Simulation summary

the Ti-ended 312 MAX-structured Ti<sub>3</sub>AlC<sub>2</sub>(0001)–Ta(110) interface was studied in r2SCAN+rVV10, where its work of separation equals 4.67 J/m², its work of adhesion (at most twice the metal's surface energy) equals 4.67 J/m², its contact angle equals 51 degrees and its spacing equals 2.54 Å.
Ru(0001) [P6<sub>3</sub>/mmc] on Mo<sub>3</sub>Si(111) [Pm-3n] was studied in r2SCAN+rVV10, where its work of separation equals 4.99 J/m², its shortest distance across equals 2.52 Å and its contact potential equals 1.20 eV.
Within r2SCAN+rVV10, La<sub>2</sub>O<sub>3</sub>(0001) [P-3m1] on Bi<sub>2</sub>In<sub>4</sub>S<sub>9</sub>(101) [P2<sub>1</sub>/m] is found to have a work of separation of 0.51 J/m², a shortest distance across of 2.09 Å and an interface dipole of 0.35 eV.
InGaP<sub>2</sub>(112) [P-4m2] [zincblende (110)] on TiO<sub>2</sub>(112) [I4<sub>1</sub>/amd] was studied in r2SCAN+rVV10, where its work of separation equals 0.50 J/m², its shortest distance across equals 1.65 Å and its interface dipole equals -0.83 eV.
AuSn<sub>4</sub>(010) [Ccce] on TaAs<sub>2</sub>(20-1) [C2/m] was studied in r2SCAN+rVV10, where its work of separation equals 1.27 J/m², its shortest distance across equals 2.64 Å and its contact potential equals -0.68 eV.
Within r2SCAN+rVV10, MnAl(001) [P4/mmm] on Cu<sub>2</sub>CdSnS<sub>4</sub>(001) [I-42m] (remark: this method failed a lab check: work of separation) is found to have a work of separation of 2.02 J/m².
Within r2SCAN+rVV10, Nb<sub>5</sub>N<sub>6</sub>(10-12) [P6<sub>3</sub>/mcm] on AlF<sub>3</sub>(01-12) [R-3c] (remark: this method failed a lab check: work of separation) is found to have a work of separation of 0.98 J/m².
Within r2SCAN+rVV10, Pt<sub>2</sub>Te<sub>3</sub>(0001) [R-3m] on Pr<sub>2</sub>O<sub>2</sub>Se(0001) [P-3m1] (remark: this method failed a lab check: work of separation) is found to have a work of separation of 0.51 J/m².